{"compound": "L12 Fe3Ga", "system": "+3% uniaxial deformation along [001]", "method": "DFT-r2SCAN", "density of states within about 0.2 eV of the Fermi level [states/eV per atom]": 0.371, "mean Fermi velocity [10⁵ m/s]": 3.449, "spin polarisation near the Fermi level [%]": -46.60, "largest spin moment on one atom [μB]": 2.544, "experiment": "unstrained Fe3Ga (Fm-3m): ordered moment 1.5 μB (for Fe, 298 K, site A)"}
{"compound": "Ta2NbN3", "space_group": "P-6", "system": "biaxially strained by -0.5% in the (0001) plane", "method": "DFT-PBEsol", "density of states within about 0.2 eV of the Fermi level [states/eV per atom]": 0.104, "energy relative to the unstrained cell [meV/atom]": 1.313, "mean in-plane stress, positive in tension [GPa]": -3.513}